Computed values

formula & symmetry & case & theory & magnetic moment on the W atom [Bohr magnetons] \\
\hline
Ru & P63/mmc & solute W on the (0001) surface, unreconstructed, with the A step (close-packed, with a square microfacet), on the vicinal (01-19) surface with terraces 10.5 Å wide on average, between A and B steps in turn, one W per 8.1 Å of step, with W in place of a top-layer Ru atom at the step's foot & RPBE on rescaled PBEsol geometries & 0.0 \\